According to HSE06, orthorhombic Ba2MnSi3 (No. 69) has a magnetic moment of 0.70 μB per atom.
According to LDA+U, BaSrLa2CoTe2O12 (R3) has a magnetic moment of 0.16 μB per atom.
At the r²SCAN level, the (001) facet of tetragonal Ba2MnO4 (No. 139) (t_film = 13.1 Å) (remark: not the ground state) shows a magnetic moment of 0.43 μB per atom.
According to PBEsol, the (10-11) facet of rhombohedral Ir3Co2 (No. 166) (t_film = 6.9 Å) has a magnetic moment of 0.67 μB per atom.
According to HISS, a (001)-oriented slab of MnGaSn (~12 Å thick, outermost Sn replaced by In) has a magnetic moment of 1.31 μB per atom.
According to TASK, a freestanding sheet of U2O4BrCl has a magnetic moment of 0.25 μB per atom.
According to HSE06, a sheet of MnS2 (R-3m) (2 layers) has a magnetic moment of 1.00 μB per atom.
At the r2SCAN+rVV10 level, the (101) facet of tetragonal FeCo4 (No. 87) (t_film = 7.6 Å) shows a magnetic moment of 2.13 μB per atom.
According to r²SCAN, a (100)-oriented slab of HfMn2P2 (roughly 8 angstroms thick, using the ordered phase's crystallographic axes, outermost manganese atoms replaced by chromium) has a magnetic moment of 0.75 μB per atom.
According to r2SCAN-L, orthorhombic TiMnPdCd (No. 47) (remark: doubtful) has a magnetic moment of 0.31 μB per atom.
According to HISS, the (110) facet of orthorhombic Co2Ni2GeSi3 (No. 42) (t_film = 6.6 Å) has a magnetic moment of 0.30 μB per atom.
According to r²SCAN, the (010) facet of orthorhombic Cr2Pd6Ni (No. 69) (t_film = 11.1 Å) (remark: not the ground state) has a magnetic moment of 0.86 μB per atom.
According to PBEsol, the (100) facet of tetragonal NpOS (No. 129) (t_film = 3.7 Å) has a magnetic moment of 1.00 μB per atom.
At the HSE06 level, monoclinic CuNiO2 (No. 12) (remark: doubtful) shows a magnetic moment of 0.25 μB per atom.
At the rMS-RPBEl level, the (100) facet of tetragonal UCuSb2 (No. 129) (t_film = 4.3 Å) shows a magnetic moment of 0.53 μB per atom.
According to PBEsol, rhombohedral NiGaSi2O6 (No. 146) has a magnetic moment of 0.11 μB per atom.
According to WC, tetragonal MnAl4 (No. 87) has a magnetic moment of 0.28 μB per atom.
According to HSE06, the (10-10) facet of trigonal FeCoNi2 (No. 164) (t_film = 8.5 Å) has a magnetic moment of 1.68 μB per atom.
According to r²SCAN, the (311) facet of Cu3Au-type VPt3 (t_film = 3.5 Å) has a magnetic moment of 0.51 μB per atom.
At the r²SCAN level, trigonal BaIrPdO6 (No. 149) shows a magnetic moment of 0.33 μB per atom.
According to LDA, the (100) surface of U2Rh2In (P4/mbm) (11.3 Å film) has a magnetic moment of 0.65 μB per atom.
At the r²SCAN level, the (100) facet of orthorhombic lanthanum cobaltite (LaCoO3) (No. 62) (t_film = 10.6 Å) shows a magnetic moment of 0.48 μB per atom.
At the HISS level, monoclinic HfVO4 (No. 14) shows a magnetic moment of 0.17 μB per atom.
At the r²SCAN level, the (11-20) facet of trigonal BaFeTeO6 (No. 149) (t_film = 5.1 Å) (remark: doubtful) shows a magnetic moment of 0.44 μB per atom.
At the HSEsol level, tetragonal MnCoGa (No. 107) shows a magnetic moment of 1.72 μB per atom.
At the HSE06 level, the (010) facet of orthorhombic MnCoB2 (No. 26) (t_film = 11.9 Å) (remark: doubtful: the cells may be in different spin or electronic states, so their differences needn't come from the stated change) shows a magnetic moment of 1.17 μB per atom.
According to r²SCAN, rhombohedral Pu2Zn3Pd (No. 166) (remark: not the ground state) has a magnetic moment of 1.87 μB per atom.
At the r²SCAN level, KVHFCl2 (Pmmm) shows a magnetic moment of 0.33 μB per atom.
At the r²SCAN level, the (110) facet of tetragonal Ti2FeIr (No. 123) (t_film = 8.4 Å) (remark: doubtful) shows a magnetic moment of 0.12 μB per atom.
According to PBEsol+SOC, orthorhombic Co3IrAl2Ga2 (No. 47) has a magnetic moment of 0.02 μB per atom.
At the v2-sregTM level, the (001) surface of VNbO4 (P2/c) (5.0 Å film) shows a magnetic moment of 0.33 μB per atom.
According to r²SCAN, the (11-20) facet of trigonal MoZnInF6 (No. 149) (t_film = 11.0 Å) has a magnetic moment of 0.33 μB per atom.